DFT results

[transition-state theory on r²SCAN+rVV10] amorphous HfO2 with 6.7 OH per 100 Å² of surface, reaction SiMe2(NMe2)2 → SiMe2(NMe2)* + NMe2* (SiMe2(NMe2)2 = bis(dimethylamino)dimethylsilane), 1.19 nm² cell, gas at 10 Pa (remark: this method missed its lab check on sticking probabilities; one patch of a glass that a learned potential made; other bonds change too; the product can fall back, so it assumes a further step that takes 1 s; with estimated vibrations): log10 of the net rate per site in s⁻¹, ignoring competing reactions (150 °C) = -8.6, log10 of the net rate per site in s⁻¹, ignoring competing reactions (250 °C) = -10.3, log10 of the net rate per site in s⁻¹, ignoring competing reactions (350 °C) = -11.6, log10 of the net rate per site in s⁻¹, ignoring competing reactions (450 °C) = -12.4
[transition-state theory on r²SCAN+rVV10] amorphous Si3N4 film surface with NH2 and NH site densities of 4.3 and 4.3 nm⁻², respectively, reaction B2H6 → B2H6* (in which its B-H bond parts), 1.16 nm² cell, gas at 10 Pa (remark: this method missed its lab check on sticking probabilities; its edge-sharing tetrahedra may be unusually reactive; one patch of a glass that a learned potential made; other bonds change too; the product can fall back, so it assumes a further step that takes 1 s; the slab has a lower form): log10 of the net rate per site in s⁻¹, ignoring competing reactions (150 °C) = -1.8, log10 of the net rate per site in s⁻¹, ignoring competing reactions (250 °C) = -3.8, log10 of the net rate per site in s⁻¹, ignoring competing reactions (350 °C) = -5.1, log10 of the net rate per site in s⁻¹, ignoring competing reactions (450 °C) = -6.0
[transition-state theory on rev-vdW-DF2//r²SCAN+rVV10] amorphous SiO2 with 4.1 OH per nm², reaction O-H* + LaCp3 → O-La(C5H5)2* + CpH (LaCp3 = tris(cyclopentadienyl)lanthanum), 1.45 nm² cell, gas at 10 Pa (remark: this method missed its lab check on sticking probabilities; one patch of a glass that a learned potential made; the slab has a lower form): log10 of the net rate per site in s⁻¹, ignoring competing reactions (150 °C) = 4.1, log10 of the net rate per site in s⁻¹, ignoring competing reactions (250 °C) = 4.1, log10 of the net rate per site in s⁻¹, ignoring competing reactions (350 °C) = 3.9, log10 of the net rate per site in s⁻¹, ignoring competing reactions (450 °C) = 3.5
[transition-state theory on rev-vdW-DF2//r²SCAN+rVV10] Cu (111), bare, reaction [CH3S]* + Ru(EtCp)2 → EtCp* + [CH3S]Ru(EtCp)* (Ru(EtCp)2 = bis(ethylcyclopentadienyl)ruthenium) at a full inhibitor layer of methanethiol (bound by MeSH → CH3S* + ½ H2; 6.1 per nm²), 1.48 nm² cell, gas at 10 Pa (remark: not checked against measurements; a lower path may exist; a product has no bond to the surface, and might desorb; from a constrained structure, not a true saddle; the product can fall back, so it assumes a further step that takes 1 s; the separated products may be too high; with estimated vibrations): log10 of the net rate per site in s⁻¹, ignoring competing reactions (150 °C) = -24.9, log10 of the net rate per site in s⁻¹, ignoring competing reactions (250 °C) = -22.6, log10 of the net rate per site in s⁻¹, ignoring competing reactions (350 °C) = -21.0
[transition-state theory on HSE06-D3(BJ)//r²SCAN+rVV10] amorphous Al2O3 with 7.2 OH per nm², reaction O-H* + MoO2Cl2 → O-MoO2Cl* + HCl at a full inhibitor layer of acetic acid (bound by AcOH + OH* → C2H3O2* + H2O; 5.4 per nm²), less one molecule per cell,, 1.11 nm² cell, gas at 10 Pa (remark: not checked against measurements; one patch of a glass that a learned potential made; the reference layer relaxed to a lower form; the slab has a lower form; with estimated vibrations): log10 of the net rate per site in s⁻¹, ignoring competing reactions (250 °C) = -1.6, log10 of the net rate per site in s⁻¹, ignoring competing reactions (400 °C) = -1.4, log10 of the net rate per site in s⁻¹, ignoring competing reactions (550 °C) = -1.3
[transition-state theory on optB88-vdW//r²SCAN+rVV10] W (110), bare, reaction Mo(cht)(CO)3 → C10H7MoO3* + H* (by C-H scission; Mo(cht)(CO)3 = tricarbonyl(cycloheptatriene)molybdenum) at a full inhibitor layer of acetic acid (bound by AcOH → C2H3O2* + ½ H2; 7.4 per nm²), less one molecule per cell,, 1.48 nm² cell, gas at 10 Pa (remark: not checked against measurements; a lower path may exist; a product has no bond to the surface, and might desorb; with estimated vibrations): log10 of the net rate per site in s⁻¹, ignoring competing reactions (150 °C) = -32.6, log10 of the net rate per site in s⁻¹, ignoring competing reactions (250 °C) = -27.3, log10 of the net rate per site in s⁻¹, ignoring competing reactions (350 °C) = -23.6
[transition-state theory on optB88-vdW//r²SCAN+rVV10] bare TiN(100) surface, reaction [C5H7O2]* + Ru(EtCp)(dmpd) → dmpd* + [C5H7O2]Ru(EtCp)* (Ru(EtCp)(dmpd) = (2,4-dimethylpentadienyl)(ethylcyclopentadienyl)ruthenium) at a full inhibitor layer of acetylacetone (enol) (bound by Hacac → C5H7O2* + ½ H2; 3.4 per nm²), less one molecule per cell,, 1.78 nm² cell, gas at 10 Pa (remark: not checked against measurements; a structure isn't fully relaxed; from a constrained structure, not a true saddle; its electronic state is in doubt; the final products' energy is unknown; with estimated vibrations): log10 of the net rate per site in s⁻¹, ignoring competing reactions (150 °C) = -55.6, log10 of the net rate per site in s⁻¹, ignoring competing reactions (250 °C) = -45.2, log10 of the net rate per site in s⁻¹, ignoring competing reactions (350 °C) = -38.2
[transition-state theory on r²SCAN+rVV10] bare Ru(0001), reaction HfCp(NMe2)3 → Hf(C5H5)(NMe2)2* + NMe2* (HfCp(NMe2)3 = (cyclopentadienyl)tris(dimethylamido)hafnium) at a full inhibitor layer of ethanethiol (bound by EtSH → C2H5S* + ½ H2; 6.3 per nm²), 1.57 nm² cell, gas at 10 Pa (remark: not checked against measurements; from a constrained structure, not a true saddle; the final products' energy is unknown; with estimated vibrations): log10 of the net rate per site in s⁻¹, ignoring competing reactions (150 °C) = -67.8, log10 of the net rate per site in s⁻¹, ignoring competing reactions (250 °C) = -56.2, log10 of the net rate per site in s⁻¹, ignoring competing reactions (350 °C) = -48.3
[transition-state theory on rev-vdW-DF2//r²SCAN+rVV10] amorphous WO3 with an OH density of 4.1 nm⁻², as a model of native W oxide, reaction O-H* + HfCl4 → O-HfCl3* + HCl at a full inhibitor layer of acetic acid (bound by AcOH + OH* → C2H3O2* + H2O; 3.4 per nm²), less one molecule per cell,, 1.46 nm² cell, gas at 10 Pa (remark: not checked against measurements; a structure isn't fully relaxed; one patch of a glass that a learned potential made; other bonds change too; with estimated vibrations): log10 of the net rate per site in s⁻¹, ignoring competing reactions (150 °C) = 2.4, log10 of the net rate per site in s⁻¹, ignoring competing reactions (250 °C) = 2.3, log10 of the net rate per site in s⁻¹, ignoring competing reactions (350 °C) = 2.0